DFT results

According to r2SCAN+rVV10, AcTeF (space group P6₃/mmc, No. 194) has an Ac–F nearest-neighbor distance of 2.56 Å and an Ac–Te nearest-neighbor distance of 3.45 Å.